Computed values

* rearranged form of amorphous SiO2 with free OH, then modified (added HF: 5.5 per nm²), recoil ejection of HF from the surface, kick along the outward normal to the group HF as a whole, which has no covalent bonds to the surface and whose F lies 2.78 Å below the highest atom, 1.45 nm² cell at 0 K: r²SCAN molecular dynamics (remark: not checked against measurements; may be off, as the trajectory didn't conserve energy well; a learned potential made the glass) estimated kinetic energy of outward center-of-mass motion of escaped HF for a recoil of 1.144 eV 0.07 eV